Simulation summary

## In2O3 in the amorphous phase, In atom (bonded to 5 O; 3.20 Å from the defect) at interstitial H (charge +1; as a hydroxyl; nearest metals In at 2.6 Å, In at 2.6 Å, In at 2.9 Å, In at 3.0 Å and In at 3.2 Å)
HSE06 on r2SCAN geometries results
remark: such values missed their lab check, which had only other elements; a learned potential made the glass
quadrupole coupling constant C_Q of ¹¹⁵In: 239 MHz

## InGaZnO4 in a low-density amorphous state at 5.53 g/cm³, In atom (neighbours O at 2.07, 2.14, 2.17 and 2.30 Å; H at 1.82 Å; nearest metal Ga at 2.96 Å; 1.82 Å from the defect) at an O vacancy holding one H (charge +1; as H on metal; the missing O was bonded to 2 In and 1 Ga; nearest metals In at 2.1 Å, In at 2.2 Å, Ga at 2.9 Å, Zn at 3.8 Å and Zn at 4.1 Å)
HSE06 on r2SCAN geometries results
remark: such values missed their lab check, which had only other elements; a learned potential made the glass
quadrupole coupling constant C_Q of ¹¹⁵In: 304 MHz
ηQ: 0.06

## amorphous ternary oxide containing indium and gallium in a mole ratio of 3 to 1, In atom (bonded to 5 O at 2.06 to 2.33 Å), quenched sample no. 4, free of defects
LAK on r2SCAN geometries results
remark: such values missed their lab check, which had only other elements; a learned potential made the glass
quadrupole coupling constant C_Q of ¹¹⁵In: 402 MHz

## amorphous In-Ga-Zn oxide (In:Ga:Zn = 3:1:1), In atom (bonded to 5 O; 3.15 Å from the defect) at interstitial H (charge +1; as a hydroxyl; nearest metals In at 2.6 Å, In at 2.6 Å, In at 2.8 Å, In at 2.9 Å and In at 3.1 Å)
r2SCAN meta-GGA results
remark: such values missed their lab check, which had only other elements; a learned potential made the glass
quadrupole coupling constant C_Q of ¹¹⁵In: -312 MHz
ηQ: 0.46

## In-Ga-Zn oxide (amorphous, 2:3:1 metal atomic ratio), In atom (bonded to 5 O; 3.84 Å from the defect) at an O vacancy holding one H (charge +1; as H on metal; the missing O was bonded to 1 In and 2 Ga; nearest metals Ga at 1.8 Å, In at 2.2 Å, Ga at 2.9 Å, Ga at 3.4 Å and Ga at 3.6 Å)
HSE06 on r2SCAN geometries results
remark: such values missed their lab check, which had only other elements; a learned potential made the glass; includes a lasting rearrangement of the glass
quadrupole coupling constant C_Q of ¹¹⁵In: -124 MHz

## amorphous In-Ga-Zn oxide (In:Ga:Zn = 4:2:3), In atom (bonded to 5 O; 3.96 Å from the defect) at an O vacancy holding one H (charge -1; as H on metal; the missing O was bonded to 2 In and 1 Ga; nearest metals In at 1.9 Å, In at 2.1 Å, Ga at 2.9 Å, In at 3.1 Å and Ga at 3.2 Å)
HSE06 on r2SCAN geometries results
remark: such values missed their lab check, which had only other elements; a learned potential made the glass; it may ionize in a larger cell; metals trap two of the electrons, and in HSE06 such forms are almost never as stable as charge +1; includes a lasting rearrangement of the glass; the sign means little, as η is near 1
quadrupole coupling constant C_Q of ¹¹⁵In: 160 MHz

## In-Ga-Zn oxide (amorphous, 4:1:1 metal atomic ratio), In atom (bonded to 6 O; to 5 O without the defect; 2.70 Å from the defect) at interstitial H (charge +1; as a hydroxyl; nearest metals In at 2.7 Å, In at 2.8 Å, In at 2.9 Å, In at 3.0 Å and In at 3.1 Å)
LAK on r2SCAN geometries results
remark: such values missed their lab check, which had only other elements; a learned potential made the glass; includes a lasting rearrangement of the glass
quadrupole coupling constant C_Q of ¹¹⁵In: -268 MHz

## In-Ga-Zn oxide (amorphous, 2:1:1 metal atomic ratio), In atom (bonded to 6 O; 3.75 Å from the defect) at interstitial H (charge -1; as a hydroxyl; nearest metals Ga at 2.4 Å, In at 2.7 Å, In at 2.9 Å, Zn at 2.9 Å and In at 3.1 Å)
LAK on r2SCAN geometries results
remark: such values missed their lab check, which had only other elements; a learned potential made the glass; the structure isn't a minimum in HSE06; it may ionize in a larger cell; metals trap two of the electrons, and in HSE06 such forms are almost never as stable as charge +1; includes a lasting rearrangement of the glass; the sign means little, as η is near 1
quadrupole coupling constant C_Q of ¹¹⁵In: 124 MHz

## amorphous ternary oxide containing indium and zinc in a mole ratio of 1 to 1, In atom (bonded to 5 O; 2.91 Å from the defect) at an O vacancy holding two H (charge 0; as two H on metals; the missing O was bonded to 3 In and 1 Zn; nearest metals Zn at 1.9 Å, In at 2.1 Å, In at 2.2 Å, In at 2.7 Å and Zn at 3.2 Å)
r2SCAN meta-GGA results
remark: such values missed their lab check, which had only other elements; a learned potential made the glass
quadrupole coupling constant C_Q of ¹¹⁵In: 208 MHz
ηQ: 0.14

## amorphous In-Ga-Zn oxide (In:Ga:Zn = 10:1:1), In atom (bonded to 6 O; 3.91 Å from the defect) at interstitial H (charge -1; as a hydroxyl; nearest metals Zn at 2.5 Å, In at 2.6 Å, In at 2.7 Å, In at 3.4 Å and In at 3.6 Å)
LAK on r2SCAN geometries results
remark: such values missed their lab check, which had only other elements; a learned potential made the glass; it may ionize in a larger cell; metals trap two of the electrons, and in HSE06 such forms are almost never as stable as charge +1; includes a lasting rearrangement of the glass
quadrupole coupling constant C_Q of ¹¹⁵In: -238 MHz

## In-Ga-Zn oxide (amorphous, 3:1:2 metal atomic ratio), In atom (bonded to 6 O at 2.09 to 2.63 Å), quenched sample no. 4, free of defects
r2SCAN meta-GGA results
remark: such values missed their lab check, which had only other elements; a learned potential made the glass
quadrupole coupling constant C_Q of ¹¹⁵In: 295 MHz
ηQ: 0.79